First-principles data

Neutral Cu_{Na} in hexagonal NaCuAs [P6_3/mmc] (24-site supercell, all Δμ = 0 relative to the elemental phases) was studied in GGA-PBE, where its defect formation enthalpy ΔH_f equals 1.56 eV.
Within GGA-PBE, neutral V_{Ni} (6-fold site) in cubic ZrNi5 [F-43m] (periodic cell with 24 atoms) (remark: doubtful) is found to have a N(E) within ~0.4 eV of E_F of 1.174 states/eV per atom and a near-E_F spin polarization of -28.19 %.
Within GGA-PBEsol, a film with its surfaces parallel to the (001) planes of titanium carbide (~11 Å thick, outermost Ti replaced by Nb) is found to have a mean nearest-neighbour distance of 2.081 Å, a vertical distance between the top and bottom atoms of 8.793 Å and a nearest-neighbor distance between a substituted site and the rest of the film of 2.028 Å.
tetragonal ZnCd3Se4 [I-42m] was studied in HSE, where its calculated band gap equals 1.52 eV.
The (010) surface of InGaAlP3 [Imm2] (5.9 Å film) was studied in r²SCAN, where its valence band maximum below the vacuum level equals 5.55 eV.
rhombohedral PbCdSSe(11-20) [R3m] (10.6 Å thick layer) was studied in rev-vdW-DF2 (remark: doubtful: it includes the strain energy of another functional's geometry), where its E_surf equals 0.40 J/m².
orthorhombic GaTeCl [Pnnm] was studied in SCAN, where its calculated lowest direct bandgap equals 2.566 eV.
tetragonal ThRu2Ge2(100) [I4/mmm] (4.2 Å thick layer) was studied in GGA-PBEsol, where its E_surf equals 1.84 J/m².
tetragonal Nb4TiN5(110) [I4/mmm] (6.6 Å thick layer) was studied in GGA-PBE, where its E_vac − E_F equals 3.04 eV.
Within LDA, cubic triiron aluminide(110) [Fm-3m] (8.0 Å thick layer) is found to have a N(E) within ~0.2 eV of E_F of 0.949 states/eV per atom, a near-E_F spin polarization of -41.65 % and a maximum atom-resolved spin moment of 2.430 Bohr magnetons.
Within r²SCAN, rhombohedral NaNdS2 [R-3m] is found to have a total magnetic moment per atom of 0.75 Bohr magnetons per atom.
trigonal Ti2HfCN2(10-10) [P-3m1] (10.6 Å thick layer) was studied in WC (remark: doubtful: it includes the strain energy of another functional's geometry), where its E_surf equals 3.36 J/m².
The (100) surface of TiNbO4 [Cmmm] (6.7 Å film) was studied in GGA-PBE, where its E_surf equals 0.47 J/m².
Within r²SCAN, the (110) surface of Co2Cu2Al [Imm2] (8.3 Å film) is found to have an E_vac − E_F of 4.72 eV.
Within r²SCAN, neutral Ru_{i} in orthorhombic BaSrRu2O6 [Amm2] (periodic cell with 30 atoms) is found to have a N(E) within ~0.4 eV of E_F of 0.422 states/eV per atom.
Within HSE, trigonal SnGe2SeTe2(11-20) [P3m1] (6.4 Å thick layer) (remark: doubtful: the cell's symmetry or starting geometry may have kept it from a lower structure) is found to have a valence band maximum below the vacuum level of 5.13 eV.